RPBE//rev-vdW-DF2 run on BH2 adsorbed on the (110) face of molybdenum already covered with 2.3 cyclopentadienyl ligands per square nanometer, simulation cell of 1.75 nm² in the surface plane (remark: the same calculation in rev-vdW-DF2 missed its lab check on clean surfaces; the clean surface's cell may differ in width) finished: change in adsorption energy relative to the clean surface (positive = weaker binding) = 0.17 eV
DD-PBE0 on HSE06 geometries run on tetragonal rutile tin dioxide, Y incorporated on the Sn sublattice, charge 0, spin 1/2, about Cs symmetry, nucleus: Sn with 6 O at 1.99 to 2.14 Å, 2.14 Å from the atom with the most spin finished: spin density integrated over the atom's Voronoi cell = -0.006 electrons
DD-r2SCAN run on rhombohedral lanthanum aluminate (R-3c), Co incorporated on the Al sublattice, total spin moment of 1 μB in the +1 charge state and 0 μB in the 0 charge state (remark: a lower electronic state was found) finished: configuration-coordinate difference ΔQ between the q = +1 and q = 0 equilibrium geometries = 1.36 amu^½ Å, max. atomic displacement, +1/0 = 0.05 Å
DFT (r2SCAN) run on amorphous 3:1:1 indium-gallium-zinc oxide, O atom (neighbours In at 2.15 Å (which has 5 O), In at 2.17 Å (5 O), In at 2.27 Å (6 O), In at 2.38 Å (6 O); 2.65 Å from the defect) at an O vacancy (charge +2; the missing O was bonded to 4 In; nearest metals In at 2.2 Å, In at 2.4 Å, In at 2.5 Å, In at 2.8 Å and Zn at 3.3 Å) (remark: such values missed their lab check; a learned potential made the glass; includes a lasting rearrangement of the glass; the sign means little, as η is near 1) finished: electric quadrupole coupling constant C_Q of the O-17 nucleus = -2.73 MHz, EFG asymmetry parameter η = 1
DD-PBE0 on HSE06 geometries run on theta-Al2O3 (C2/m), Ga on Al's site next to Si on Al's site, charge 0, spin 1/2, on the Al site with 4 O at a mean 1.77 Å and the Al site with 4 O at a mean 1.77 Å, about C1 symmetry (remark: this charge is never the stable one) finished: summed spin population Σρ(Al) = 0.04 electrons, summed spin population Σρ(Ga) = 0.24 electrons, summed spin population Σρ(O) = 0.45 electrons, summed spin population Σρ(Si) = 0.26 electrons
r2SCAN on HSE06 geometries run on HfSiO4 (I41/amd), Sn on Hf's site, charge +1, spin 1/2, about C1 symmetry, nucleus: Si with 4 O at 1.61 to 1.66 Å, 2.94 Å from the atom with the most spin (remark: the isotropic part lacks core polarization) finished: ²⁹Si isotropic hf coupling (A_xx + A_yy + A_zz)/3 = 13.6 MHz, ²⁹Si anisotropic HFCC A_aniso (A∥ = A_iso + 2A_aniso) = -0.51 MHz
r2SCAN+rVV10//rev-vdW-DF2 run on the reaction Si3H8* → SiH3SiHSiH3* + H* on Ni/Si-terminated NiSi(111) precovered with 1.7 CH2CHCH2 per nm², 1.16 nm² cell (remark: the same calculation in rev-vdW-DF2 missed its lab check on clean surfaces' barriers; getting through the layer probably has a higher barrier; the top lies below the separated reactants or products) finished: activation energy from the adsorbed reactant = -0.05 eV, reverse reaction barrier with respect to separately adsorbed products = 1.46 eV, transition-state level on the energy profile, with the gas-phase reactant as zero = -0.66 eV
r2SCAN+rVV10 run on fluorinated Ia-3 In2O3(111) carrying 10.1 F per square nanometre, etch step *InF4 + HCl(g) → *InF4-Cl + H (on 1 F) (HCl splitting its H-Cl bond), periodic slab with a lateral area of 1.78 nm² (remark: the surface has many forms, and lower ones may exist) finished: ZPE correction to the activation energy from the adsorbed state = -0.01 eV, transition-state ZPVE relative to that of the separated reactants = 0.03 eV, ZPE correction to the reactant adsorption energy = 0.04 eV